With SevenNet-0 (machine-learned potential), we obtain for rhombohedral Ag8SF6 (R-3, no. 148) a C11 of 54.23 GPa, a C12 of 44.10 GPa, a C13 of 50.60 GPa, a C33 of 58.28 GPa and a C44 of 1.68 GPa.
With PET-OMat-S (machine-learned potential), we obtain for rhombohedral AgSn3 (R-3m, no. 166) a C11 of 77.90 GPa, a C12 of 44.49 GPa, a C13 of 42.08 GPa, a C33 of 66.58 GPa and a C44 of 25.29 GPa.
Calculations on tetragonal AgPdSn2 (P4/mmm, no. 123) with PET-MAD-S 1.6 (machine-learned potential) yield a C11 of 80.05 GPa, a C12 of 47.58 GPa, a C13 of 65.84 GPa, a C33 of 92.05 GPa and a C44 of -13.83 GPa.
With SevenNet-l3i5 (machine-learned potential), we obtain for tetragonal ScMnPt2 (I4/mmm, no. 139) a C11 of 169.1 GPa, a C12 of 83.77 GPa, a C13 of 130.1 GPa, a C33 of 217.3 GPa and a C44 of 60.35 GPa.
Calculations on tetragonal ScZrSn (I4mm, no. 107) with PET-OMat-S (machine-learned potential) (remark: doubtful: the cell is unstable against strain in DFT) yield a C11 of 76.50 GPa, a C12 of 107.9 GPa, a C13 of 64.75 GPa, a C33 of 113.9 GPa and a C44 of 52.39 GPa.
Calculations on rhombohedral Au2Cd3 (R-3m, no. 166) with PET-MAD-S 1.6 (machine-learned potential) (remark: doubtful: it relaxed to a cell whose proportions differ from the given one's by over 8%) yield a C11 of 61.03 GPa, a C12 of 68.22 GPa, a C13 of 77.77 GPa, a C33 of 150.7 GPa and a C44 of 22.25 GPa.
Calculations on Ta5Pt2 (I4/mmm) with SevenNet-0 (machine-learned potential) yield a C11 of 209.8 GPa, a C12 of 210.6 GPa, a C13 of 176.6 GPa, a C33 of 205.0 GPa and a C44 of 30.37 GPa.
Calculations on cubic PbZn3Te4 (P-43m, no. 215) with PBEsol yield a C11 of 50.73 GPa, a C12 of 35.68 GPa and a C44 of -0.40 GPa.
Calculations on cubic Ti3Ru (Fm-3m, no. 225) with MACE-MPA-0 (machine-learned potential) yield a C11 of 234.8 GPa, a C12 of 101.6 GPa and a C44 of -4.79 GPa.
With SevenNet-0+D3(BJ) (machine-learned potential), we obtain for cubic LiAg3TiS4 (P-43m, no. 215) a C11 of 42.10 GPa, a C12 of 27.91 GPa, a C44 of -7.86 GPa and a Γ-point frequency of the computational cell's topmost phonon branch of 354.6 cm⁻¹.
Calculations on CaAl3 (Fm-3m) with LDA yield a C11 of 50.23 GPa, a C12 of 55.52 GPa and a C44 of 22.61 GPa.
With SevenNet-0 (machine-learned potential), we obtain for hexagonal CoGe2Al6 (P-62m, no. 189) a C11 of 100.2 GPa, a C12 of 80.16 GPa, a C13 of 52.16 GPa, a C33 of 83.51 GPa and a C44 of -13.89 GPa.
With PBEsol, we obtain for cubic Hf2ZnGa (Fm-3m, no. 225) (remark: doubtful: the cell is unstable against strain in DFT) a C11 of 97.26 GPa, a C12 of 138.3 GPa and a C44 of 62.68 GPa.
Calculations on rhombohedral barium hexafluorogermanate (R-3, no. 148) with PBEsol yield a C11 of 16.14 GPa, a C12 of -2.70 GPa, a C13 of 2.45 GPa, a C33 of 27.74 GPa and a C44 of 15.03 GPa.
With SevenNet-l3i5 (machine-learned potential), we obtain for rhombohedral La2Ru3Mn (R-3m, no. 166) a C11 of 148.1 GPa, a C12 of 125.3 GPa, a C13 of 112.2 GPa, a C33 of 149.6 GPa and a C44 of 0.08 GPa.
With PBEsol, we obtain for tetragonal RuPt2RhAl2 (P-4m2, no. 115) (remark: doubtful: the cell is unstable against strain in DFT) a C11 of 155.3 GPa, a C12 of 192.1 GPa, a C13 of 176.9 GPa, a C33 of 218.8 GPa and a C44 of 12.50 GPa.